Calculated properties

crystal & symmetry & system & theory & remark & result \\
\hline
Zn$_{6}$S$_{5}$Se & P3m1 & (0001)-plane biaxial strain: +1.5%, cell clamped out of plane & PET-OMat-S (machine-learned potential) & - & elastic strain energy 4.552 meV atom⁻¹; average in-plane stress (tensile positive) 2.255 GPa \\
WMoTe4 & P-6m2 & -2.4% biaxial strain in the (0001) plane & rev-vdW-DF2 & doubtful & elastic strain energy 14.84 meV atom⁻¹ \\
alpha-WO$_{3}$ & P4/ncc & under biaxial strain of +2.4% in the (001) plane & DFT (PBEsol) & - & elastic strain energy 7.028 meV atom⁻¹; average in-plane stress (tensile positive) 5.265 GPa \\
ordered ZnSe$_{0.5}$Te$_{0.5}$ & P3m1 & under +4.5% shear between [1$\bar{1}$00] and [0001] & MACE-MPA-0 (machine-learned potential) & - & elastic strain energy 3.007 meV atom⁻¹; shear stress component 0.791 GPa \\
Ge9Si & I-4m2 & +1.5% shear strain between [100] and [001] & PBE+D3(BJ) & - & elastic strain energy 0.984 meV atom⁻¹; shear stress component 0.902 GPa \\
anatase-type ZrO2 & I41/amd & +3% biaxial strain in the (001) plane & DFT (PBEsol) & - & elastic strain energy 19.77 meV atom⁻¹; average in-plane stress (tensile positive) 7.594 GPa \\
AlW$_{6}$SiC$_{4}$ & P$\bar{6}$m2 & -2% uniaxial deformation along [1$\bar{1}$00] & MACE-MPA-0 (machine-learned potential) & - & elastic strain energy 3.786 meV atom⁻¹; uniaxial stress (+ tensile, − compressive) -5.133 GPa \\
TaFeSr$_{2}$O$_{6}$ & P4/mmm & +1.6% uniaxial deformation along [100] & SevenNet-0 (machine-learned potential) & - & elastic strain energy 2.687 meV atom⁻¹; uniaxial stress (+ tensile, − compressive) 4.039 GPa \\
NbW2Ge3Si3 & I4mm & -2% biaxial strain in the (100) plane & r2SCAN meta-GGA & doubtful & elastic strain energy 14.07 meV atom⁻¹ \\
NiFeB$_{2}$ & Pmn2$_{1}$ & (001)-plane biaxial strain: +2%, cell clamped out of plane & SevenNet-0 (machine-learned potential) & - & elastic strain energy 10.10 meV atom⁻¹; average in-plane stress (tensile positive) 9.605 GPa \\
MgKH$_{3}$ & Pm$\bar{3}$m & (001)-plane biaxial strain: +1.5%, cell clamped out of plane & r2SCAN meta-GGA & - & elastic strain energy 1.317 meV atom⁻¹; average in-plane stress (tensile positive) 1.308 GPa \\
ordered NbAs$_{0.5}$P$_{1.5}$ & Cm & -1.5% uniaxial deformation along [001] & DFT (PBEsol) & - & elastic strain energy 2.910 meV atom⁻¹; uniaxial stress (+ tensile, − compressive) -3.716 GPa \\
MoNbN$_{2}$ & P$\bar{3}$m1 & under biaxial strain of +1% in the (11$\bar{2}$0) plane & PET-OMAD-S (machine-learned potential) & - & elastic strain energy 4.345 meV atom⁻¹; average in-plane stress (tensile positive) 6.652 GPa \\
Zr$_{2}$PbBaO$_{6}$ & Pmm2 & -1.6% uniaxial deformation along [001] & MACE-MPA-0 (machine-learned potential) & - & elastic strain energy 2.155 meV atom⁻¹; uniaxial stress (+ tensile, − compressive) -2.986 GPa \\
SnCuO2 & - & sheet, +1.6% uniaxial strain along a shortest lattice vector & PET-OMat-S (machine-learned potential) & - & elastic strain energy 1.316 meV atom⁻¹; σ$_{2D}$ (uniaxial, tensile positive) 0.714 N/m \\
ScAl3C3 & P63/mmc & +1% uniaxial strain along [0001], other dimensions held & r2SCAN meta-GGA & - & elastic strain energy 1.113 meV atom⁻¹; uniaxial stress (+ tensile, − compressive) 3.216 GPa \\
clinopyroxene MgGeO3 & C2/c & +3% uniaxial strain along [001] & rigid-ion Morse (force field) & - & elastic strain energy -3.441 meV atom⁻¹; uniaxial stress (+ tensile, − compressive) -1.980 GPa \\
MoWS$_{2}$Se$_{2}$ & P3m1 & (0001)-plane biaxial strain: +2.4%, cell clamped out of plane & LDA (VWN) & doubtful: it includes the strain energy of another functional's geometry & elastic strain energy 29.75 meV atom⁻¹ \\
ordered Sn$_{0.1}$Si$_{0.4}$Ge$_{0.5}$ & I$\bar{4}$m2 & -1% uniaxial deformation along [110] & PET-MAD-S 1.6 (machine-learned potential) & - & elastic strain energy 0.542 meV atom⁻¹; uniaxial stress (+ tensile, − compressive) -0.779 GPa \\
ordered Sc$_{0.75}$Al$_{0.25}$N & Pm & under biaxial strain of -2% in the (010) plane & DFT (PBE) & - & elastic strain energy 6.036 meV atom⁻¹; average in-plane stress (tensile positive) -3.588 GPa \\
NiCo$_{3}$ & P2/m & +1% uniaxial deformation along [001] & EAM (force field) & - & elastic strain energy 0.825 meV atom⁻¹; uniaxial stress (+ tensile, − compressive) 2.259 GPa \\
Al$_{7}$Ni & P$\bar{6}$m2 & (0001)-plane biaxial strain: +2.25%, cell clamped out of plane & PET-OMat-S (machine-learned potential) & - & elastic strain energy 8.818 meV atom⁻¹; average in-plane stress (tensile positive) 3.687 GPa \\
2H-WSe$_{2}$ & P6$_{3}$/mmc & under biaxial strain of +1% in the (0001) plane & GFN1-xTB (tight binding) & - & elastic strain energy 2.358 meV atom⁻¹; average in-plane stress (tensile positive) 1.954 GPa \\
La2YAl3O9 & Cmmm & +2.4% biaxial strain in the (001) plane & DFT (PBEsol) & - & elastic strain energy 14.01 meV atom⁻¹; average in-plane stress (tensile positive) 8.843 GPa \\
PbLi$_{4}$Se$_{2}$I$_{2}$ & P4/mmm & +3.6% uniaxial deformation along [100] & DFT (PBE) & - & elastic strain energy 3.422 meV atom⁻¹; uniaxial stress (+ tensile, − compressive) 1.123 GPa \\
Nb$_{2}$TaK$_{3}$O$_{9}$ & Cm & under biaxial strain of +1% in the (100) plane & MACE-MPA-0 (machine-learned potential) & - & elastic strain energy 1.730 meV atom⁻¹; average in-plane stress (tensile positive) 1.999 GPa \\
ordered In$_{0.25}$Ga$_{0.75}$Sb & P3m1 & under biaxial strain of +3% in the (0001) plane & PET-OMat-S (machine-learned potential) & - & elastic strain energy 15.45 meV atom⁻¹; average in-plane stress (tensile positive) 2.463 GPa \\
ordered W$_{0.5}$Mo$_{0.5}$O$_{3}$ & Imma & (100)-plane biaxial strain: +1%, cell clamped out of plane & r2SCAN meta-GGA & - & elastic strain energy 2.981 meV atom⁻¹; average in-plane stress (tensile positive) 3.725 GPa \\
Ti$_{2}$HfSr$_{3}$O$_{9}$ & P$\bar{3}$m1 & under biaxial strain of +1.5% in the (0001) plane & DFT (PBEsol) & - & elastic strain energy 5.601 meV atom⁻¹; average in-plane stress (tensile positive) 4.982 GPa \\
GeSb$_{2}$Te$_{4}$ & - & sheet, uniaxially strained in-plane by -0.5%, normal to a shortest lattice vector & r2SCAN meta-GGA & - & elastic strain energy 0.210 meV atom⁻¹; σ$_{2D}$ (uniaxial, tensile positive) -0.498 N/m \\
ordered Sn$_{0.1}$Si$_{0.9}$ & I$\bar{4}$m2 & +0.5% uniaxial deformation along [001] & GFN1-xTB (tight binding) & - & elastic strain energy 0.147 meV atom⁻¹; uniaxial stress (+ tensile, − compressive) 0.415 GPa \\
MoW$_{2}$Si$_{6}$ & C222 & -1% uniaxial deformation along [001] & HSE06 hybrid DFT & doubtful: it includes the strain energy of another functional's geometry & elastic strain energy -0.362 meV atom⁻¹ \\